Simulation summary

Calculations on the Co-Ni-Cu compound CoNi₃Cu₁₀ in C2, #5 with HISS (remark: doubtful: it includes the strain energy of another functional's geometry) yield an energy of mixing ΔE_mix (reference states: Co₂Cu₅ and Ni₂Cu₅, both in space group Immm) of -12.02 meV per atom.